V_In near the Al2O3/In0.5Ga0.5As(001) interface (As-terminated In0.5Ga0.5As), distance 8.4 Å into In0.5Ga0.5As from interface 2, As-terminated (001) lower face of In0.5Ga0.5As meeting Al2O3, site coordinated by 4 As; r²SCAN (remark: one site in one model; one charge is only metastable; the defect moves or rebonds away from this site; not converged with the cell's size; the same calculation in HSE06 missed its lab check); transition level above valence band of In0.5Ga0.5As (+3/+1) -0.15 eV; transition level above valence band of In0.5Ga0.5As (+2/+1) -0.36 eV; transition level above valence band of In0.5Ga0.5As (+1/0) 0.43 eV